With transition-state theory on optB88-vdW//r2SCAN+rVV10, we obtain for the reaction C3H9OSi* + H* → C3H10OSi at a full inhibitor layer of chlorotrimethylsilane (bound by SiMe3Cl + H* → SiC3H9* + HCl; 2.7 per nm²) on amorphous Al$_{2}$O$_{3}$ with 7.2 OH per 100 Å² of surface (cell footprint 1.11 nm²) (remark: r2SCAN+rVV10 missed its lab check on layers' densities and losses; one patch of a glass that a learned potential made; the slab has a lower form) an Arrhenius activation energy E$_{a}$,f of the forward step, T = 250 °C of 0.29 eV, a decadic logarithm of the rate constant for the forward step in s⁻¹ at 250 °C of 10.0, a log10 of the backward rate constant (s⁻¹) at 250 °C of 12.1, a −k$_{B}$ d ln k$_{des}$/d(1/T) of the gaseous product at 250 °C of 1.03 eV and a log10 of the first-order rate constant for desorption of the gaseous product in s⁻¹ at 250 °C of 8.8.
With transition-state theory on r2SCAN+rVV10, we obtain for the reaction C6H11O* + H* → C6H12O at a full inhibitor layer of 3-hexyne (bound by hexyne + H* → C6H11*; 3.0 per nm²) on hydroxylated m-ZrO$_{2}$(-111) with 4.5 bridging OH/nm² (cell footprint 1.33 nm²) (remark: this method missed its lab check on layers' densities and losses) an Arrhenius activation energy E$_{a}$,f of the forward step, T = 250 °C of 1.18 eV, a base-10 logarithm of the forward frequency factor in s⁻¹ at 250 °C of 13.4, a decadic logarithm of the rate constant for the forward step in s⁻¹ at 250 °C of 2.1, a log10 of the backward rate constant (s⁻¹) at 250 °C of 12.5, a −k$_{B}$ d ln k$_{des}$/d(1/T) of the gaseous product at 250 °C of 1.11 eV and a log₁₀ of the Arrhenius prefactor for desorption of the gaseous reaction product, in s⁻¹, at 250 °C of 18.5.
With transition-state theory on rev-vdW-DF2//r2SCAN+rVV10, we obtain for the reaction C6H13S* + H* → HexSH at a full inhibitor layer of hexanethiol (bound by HexSH + OH* → C6H13S* + H2O; 4.2 per nm²) on amorphous HfO$_{2}$ with 6.7 OH per 100 Å² of surface (cell footprint 1.19 nm²) (remark: r2SCAN+rVV10 missed its lab check on layers' densities and losses; one patch of a glass that a learned potential made) an Arrhenius activation energy E$_{a}$,f of the forward step, T = 250 °C of 0.24 eV, a decadic logarithm of the rate constant for the forward step in s⁻¹ at 250 °C of 10.6, a log10 of the backward rate constant (s⁻¹) at 250 °C of 11.3, a −k$_{B}$ d ln k$_{des}$/d(1/T) of the gaseous product at 250 °C of 0.92 eV and a log10 of the first-order rate constant for desorption of the gaseous product in s⁻¹ at 250 °C of 9.9.
With transition-state theory on optB88-vdW//r2SCAN+rVV10, we obtain for the reaction C2H5O* + H* → EtOH at a full inhibitor layer of ethanol (bound by EtOH + OH* → C2H5O* + H2O; 3.4 per nm²) on amorphous SiO$_{2}$ with 4.1 OH per 100 Å² of surface (cell footprint 1.45 nm²) (remark: r2SCAN+rVV10 missed its lab check on layers' densities and losses; a lower path may exist; one patch of a glass that a learned potential made; the products lie above the transition state; the slab has a lower form) an Arrhenius activation energy E$_{a}$,f of the forward step, T = 250 °C of 1.52 eV and a decadic logarithm of the rate constant for the forward step in s⁻¹ at 250 °C of -2.0.
Calculations on the reaction BuPO3H2* → BuPO3H2 at a full inhibitor layer of butylphosphonic acid (bound by BuPO3H2 + OH* → PC4H10O3* + H2O; 3.4 per nm²) on amorphous TiO2 with 4.1 OH per nm² (1.46 nm² cell) with transition-state theory on HSE06-D3(BJ)//r2SCAN+rVV10 (remark: r2SCAN+rVV10 missed its lab check on layers' densities and losses; from a constrained structure, not a true saddle; one patch of a glass that a learned potential made; with estimated vibrations) yield an Arrhenius activation energy E$_{a}$,f of the forward step, T = 250 °C of 0.07 eV and a decadic logarithm of the rate constant for the forward step in s⁻¹ at 250 °C of 12.8.
With transition-state theory on optB88-vdW//r2SCAN+rVV10, we obtain for the reaction C2H3O2* → C2H3O* + O* at a full inhibitor layer of acetic acid (bound by AcOH → C2H3O2* + ½ H2; 6.8 per nm²) on Co(0001) (clean surface) (cell footprint 1.47 nm²) (remark: r2SCAN+rVV10 missed its lab check on layers' densities and losses; other bonds change too) an Arrhenius activation energy E$_{a}$,f of the forward step, T = 250 °C of 1.06 eV, a decadic logarithm of the rate constant for the forward step in s⁻¹ at 250 °C of 3.0 and a base-10 logarithm of the per-site forward rate in s⁻¹ at 250 °C, assuming no reverse reaction of 3.0.
Calculations on the reaction C4H9S* → C4H9* + S* at a full inhibitor layer of butanethiol (bound by BuSH → C4H9S* + ½ H2; 5.9 per nm²) on Mo(110) (clean surface) (cell footprint 1.54 nm²) with transition-state theory on rev-vdW-DF2//r2SCAN+rVV10 (remark: r2SCAN+rVV10 missed its lab check on layers' densities and losses; a structure isn't fully relaxed) yield an Arrhenius activation energy E$_{a}$,f of the forward step, T = 250 °C of 0.73 eV, a decadic logarithm of the rate constant for the forward step in s⁻¹ at 250 °C of 6.2 and a base-10 logarithm of the per-site forward rate in s⁻¹ at 250 °C, assuming no reverse reaction of 6.2.
Calculations on the reaction C4H11O3Si* + H* → C4H10 + H2O3Si* at a full inhibitor layer of butyltrihydroxysilane (bound by Si(nBu)(OH)3 + NH2* → SiC4H11O3* + NH3; 3.4 per nm²) on a-Si$_{3}$N$_{4}$ surface bearing 4.3 NH$_{2}$ groups and 4.3 NH groups per nm² (cell footprint 1.16 nm²) with transition-state theory on HSE06-D3(BJ)//r2SCAN+rVV10 (remark: r2SCAN+rVV10 missed its lab check on layers' densities and losses; its edge-sharing tetrahedra may be unusually reactive; one patch of a glass that a learned potential made; the slab has a lower form) yield an Arrhenius activation energy E$_{a}$,f of the forward step, T = 250 °C of 3.04 eV, a decadic logarithm of the rate constant for the forward step in s⁻¹ at 250 °C of -17.0 and a log10 of the backward rate constant (s⁻¹) at 250 °C of -20.4.